Formula & Space group & Case & Theory & Remark & Result \\
\hline
Ni$_3$Sn$_4$ & C2/m & (001)-plane biaxial strain: +1.5%, cell clamped out of plane & PBEsol & - & electronic density of states near the Fermi level (within about 0.2 eV) 0.478 states/eV per atom \\
AlVGe$_2$ & R3m & at a pressure of 20 GPa & TPSS & - & electronic density of states near the Fermi level (within about 0.2 eV) 1.285 states/eV per atom; average Fermi velocity 3.041 10⁵ m/s \\
ErS & Fm$\bar{3}$m & +2.4% strain applied along the [001] axis & PBE & not the ground state & electronic density of states near the Fermi level (within about 0.2 eV) 3.657 states/eV per atom; average Fermi velocity 0.596 10⁵ m/s; electron spin polarization in an energy window around E$_F$ -94.29 %; highest spin magnetic moment among all atomic sites 2.296 Bohr magnetons; E$_{strained}$ − E$_{unstrained}$ 6.222 meV/atom; tension-positive uniaxial stress 3.763 GPa \\
Ga$_2$Se$_2$Te & - & free-standing 2D crystal, lattice parameters set to Sb$_2$Se$_2$Te values & LDA & - & electronic density of states near the Fermi level (within about 0.2 eV) 0.837 states/eV per atom \\
TiWRuCo & P4mm & - & PBEsol & - & electronic density of states near the Fermi level (within about 0.2 eV) 0.789 states/eV per atom; average Fermi velocity 3.227 10⁵ m/s; electron spin polarization in an energy window around E$_F$ -7.15 %; highest spin magnetic moment among all atomic sites 0.689 Bohr magnetons \\
VAlO3 & R32 & +1% biaxial strain in the (0001) plane & AM05 & doubtful: the average over energy may be far from the value at the Fermi level itself, and can even change the other way & electronic density of states near the Fermi level (within about 0.2 eV) 0.484 states/eV per atom \\
Ag$_2$AuAl & P3m1 & at a pressure of 2.5 GPa & PBEsol & - & electronic density of states near the Fermi level (within about 0.2 eV) 0.192 states/eV per atom \\
BiVSe$_4$ & Cm & at a pressure of 2 GPa & r2SCAN+rVV10 & - & electronic density of states near the Fermi level (within about 0.2 eV) 0.482 states/eV per atom; electron spin polarization in an energy window around E$_F$ 4.85 %; highest spin magnetic moment among all atomic sites 1.052 Bohr magnetons \\
PbSrRu2O6 & Imm2 & on the lattice of BaSrRu2O6 & PBEsol & - & electronic density of states near the Fermi level (within about 0.2 eV) 0.546 states/eV per atom; electron spin polarization in an energy window around E$_F$ -21.22 %; highest spin magnetic moment among all atomic sites 1.159 Bohr magnetons \\
CaCoNiBi$_2$ & I$\bar{4}$m2 & - & AM05 & - & electronic density of states near the Fermi level (within about 0.2 eV) 0.933 states/eV per atom; electron spin polarization in an energy window around E$_F$ -38.60 %; highest spin magnetic moment among all atomic sites 0.772 Bohr magnetons \\
Si2CGe & P-4m2 & +1% biaxial strain in the (001) plane & LDA & - & electronic density of states near the Fermi level (within about 0.2 eV) 0.176 states/eV per atom; E$_{strained}$ − E$_{unstrained}$ 1.969 meV/atom; average in-plane normal stress (+ tensile, − compressive) 1.943 GPa \\
Cr$_2$CN & P$\bar{6}$m2 & -1.5% strain applied along the [0001] axis & RPBE & - & electronic density of states near the Fermi level (within about 0.2 eV) 0.480 states/eV per atom \\
ZrSi & Cmmm & - & PBE & - & electronic density of states near the Fermi level (within about 0.2 eV) 0.491 states/eV per atom \\
MoSnSe$_4$ & P$\bar{6}$m2 & lattice parameters set to MoReSe$_4$ values & LDA & - & electronic density of states near the Fermi level (within about 0.2 eV) 0.341 states/eV per atom \\
bct Sn & I4/mmm & +2.4% biaxial strain in the (110) plane, other dimensions held & LDA & - & electronic density of states near the Fermi level (within about 0.2 eV) 0.524 states/eV per atom; average Fermi velocity 15.10 10⁵ m/s; average in-plane normal stress (+ tensile, − compressive) 2.704 GPa \\
InGaNAs & Pmm2 & - & PBEsol & - & electronic density of states near the Fermi level (within about 0.2 eV) 0.238 states/eV per atom; average Fermi velocity 5.247 10⁵ m/s \\